Simulation summary

HISS gives a neutral interstitial hydrogen atom in CaCu11Si (calcium copper silicide) (P-1, triclinic) (26-atom supercell) a density of electronic states g(E) within roughly 0.4 eV on either side of the Fermi level of 0.217 states/eV per atom.
r²SCAN gives Pb3Sn2HgSe6 (lead tin mercury selenide) (P-1, triclinic) (remark: doubtful: this method may have relaxed the cell to another structure than the given one) a density of electronic states g(E) within roughly 0.4 eV on either side of the Fermi level of 0.064 states/eV per atom.
LDA predicts that a neutral interstitial hydrogen atom in intermetallic Zn13Al2 (R-3m, rhombohedral) (30-atom supercell) has a density of electronic states g(E) within roughly 0.4 eV on either side of the Fermi level of 0.269 states/eV per atom.
r²SCAN gives Sc6NiGa5 (Cmmm) a density of electronic states g(E) within roughly 0.4 eV on either side of the Fermi level of 0.599 states/eV per atom.